Computed values

compound & functional & result \\
\hline
cubic TiW(110) [bcc (110)] covered by W(110) (Im$\bar{3}$m) & r²SCAN+rVV10 & ideal work of separation 6.94 J m-2; shortest nearest-neighbour distance across the interface 2.72 Å; interfacial contact potential 0.313 eV \\
GeO$_2$(110) (rutile structure) with a Re(0001) overlayer & r²SCAN+rVV10 with HSE06 band edges & electron Schottky barrier 1.15 eV \\